{"formula": "ThSbTe", "sg": "P4/nmm", "xc": "r²SCAN, calibrated", "δ_IS(¹²¹Sb) [mm/s]": -0.62}